Simulation summary

## CaMgIn4S8 in R3m, at 600 K
DFT-r2SCAN results
frequency at which the normalised accumulated lattice thermal conductivity for 100 nm crystallites reaches 50%: 36 cm^-1
frequency at which the normalised accumulated lattice thermal conductivity for 100 nm crystallites reaches 90%: 123 cm^-1

## LiP (lithium phosphide) in P21/c, at T = 300 K
DFT-r2SCAN results
frequency at which the normalised accumulated lattice thermal conductivity for 100 nm crystallites reaches 50%: 79 cm^-1
frequency at which the normalised accumulated lattice thermal conductivity for 100 nm crystallites reaches 90%: 178 cm^-1

## AuSeO3 in P-1, at 300 K
r2SCAN+rVV10 results
frequency at which the normalised accumulated lattice thermal conductivity for 100 nm crystallites reaches 50%: 53 cm^-1
frequency at which the normalised accumulated lattice thermal conductivity for 100 nm crystallites reaches 90%: 200 cm^-1

## ScYO2S in P4mm, at T = 300 K
DFT-r2SCAN results
frequency at which the normalised accumulated lattice thermal conductivity for 100 nm crystallites reaches 50%: 100 cm^-1
frequency at which the normalised accumulated lattice thermal conductivity for 100 nm crystallites reaches 90%: 343 cm^-1

## Y2OS2 in P21/c, at T = 600 K
DFT-r2SCAN results
frequency at which the normalised accumulated lattice thermal conductivity for 100 nm crystallites reaches 50%: 66 cm^-1
frequency at which the normalised accumulated lattice thermal conductivity for 100 nm crystallites reaches 90%: 191 cm^-1

## inverse spinel SnMg2O4 in Imma, at T = 600 K
DFT-r2SCAN results
frequency at which the normalised accumulated lattice thermal conductivity for 100 nm crystallites reaches 50%: 105 cm^-1
frequency at which the normalised accumulated lattice thermal conductivity for 100 nm crystallites reaches 90%: 319 cm^-1

## Cu2MnGeTe2S2 in C2, at 300 K
DFT-r2SCAN results
frequency at which the normalised accumulated lattice thermal conductivity for 100 nm crystallites reaches 50%: 42 cm^-1
frequency at which the normalised accumulated lattice thermal conductivity for 100 nm crystallites reaches 90%: 81 cm^-1

## ScNaP2S6 in Fdd2, at T = 600 K
DFT-r2SCAN results
frequency at which the normalised accumulated lattice thermal conductivity for 100 nm crystallites reaches 50%: 40 cm^-1
frequency at which the normalised accumulated lattice thermal conductivity for 100 nm crystallites reaches 90%: 105 cm^-1

## SnMnZnCuSe4 in I-4, at T = 300 K
r2SCAN+rVV10 results
frequency at which the normalised accumulated lattice thermal conductivity for 100 nm crystallites reaches 50%: 49 cm^-1
frequency at which the normalised accumulated lattice thermal conductivity for 100 nm crystallites reaches 90%: 119 cm^-1

## FePbP2O7 in P21/c, at T = 600 K
r2SCAN+U results
frequency at which the normalised accumulated lattice thermal conductivity for 100 nm crystallites reaches 50%: 44 cm^-1
frequency at which the normalised accumulated lattice thermal conductivity for 100 nm crystallites reaches 90%: 328 cm^-1

## HfNI in R-3m, at T = 600 K
r2SCAN+rVV10 results
frequency at which the normalised accumulated lattice thermal conductivity for 100 nm crystallites reaches 50%: 76 cm^-1
frequency at which the normalised accumulated lattice thermal conductivity for 100 nm crystallites reaches 90%: 133 cm^-1

## BiSbSe3 in Pnma, at T = 300 K
r2SCAN+rVV10 results
frequency at which the normalised accumulated lattice thermal conductivity for 100 nm crystallites reaches 50%: 27 cm^-1
frequency at which the normalised accumulated lattice thermal conductivity for 100 nm crystallites reaches 90%: 99 cm^-1

## Li2B2S5 in Cmcm, at T = 300 K
DFT-r2SCAN results
frequency at which the normalised accumulated lattice thermal conductivity for 100 nm crystallites reaches 50%: 53 cm^-1
frequency at which the normalised accumulated lattice thermal conductivity for 100 nm crystallites reaches 90%: 147 cm^-1

## Rb2PbO3 (rubidium lead oxide) in Cmc21, at T = 300 K
DFT-r2SCAN results
frequency at which the normalised accumulated lattice thermal conductivity for 100 nm crystallites reaches 50%: 46 cm^-1
frequency at which the normalised accumulated lattice thermal conductivity for 100 nm crystallites reaches 90%: 382 cm^-1

## ordered CdSiAs1.5P0.5 in C2, at T = 600 K
DFT-r2SCAN results
frequency at which the normalised accumulated lattice thermal conductivity for 100 nm crystallites reaches 50%: 42 cm^-1
frequency at which the normalised accumulated lattice thermal conductivity for 100 nm crystallites reaches 90%: 140 cm^-1

## SnGaON in Pca21, at T = 300 K
r2SCAN+rVV10 results
frequency at which the normalised accumulated lattice thermal conductivity for 100 nm crystallites reaches 50%: 66 cm^-1
frequency at which the normalised accumulated lattice thermal conductivity for 100 nm crystallites reaches 90%: 198 cm^-1